Q: What does r²SCAN give for triclinic Mg4Sc4Sn4PN11 [#1] (dopants far apart)?
A: The interaction energy of the pair (negative for attraction) is -0.724 eV.

Q: What does LAK give for Fr5RbH2Cl4 [Cm] (middle pair) (remark: doubtful: it includes the strain energy of another functional's geometry)?
A: The interaction energy of the pair (negative for attraction) is -0.071 eV.